{"formula": "reduced-density amorphous InGaZnO4 (ρ = 5.53 g cm⁻³)", "case": "O atom (bonded to 2 Ga and 1 Zn; 2.59 Å from the defect) at an O vacancy holding one H (charge +1; as H on metal; the missing O was bonded to 1 Ga and 2 Zn; nearest metals Ga at 1.7 Å, Zn at 1.8 Å, Zn at 2.4 Å, Zn at 3.3 Å and Zn at 3.4 Å)", "xc": "r2SCAN", "remark": "such values missed their lab check; a learned potential made the glass", "nuclear quadrupole coupling constant C_Q of ¹⁷O [MHz]": 4.80, "EFG asymmetry parameter η": 0.28}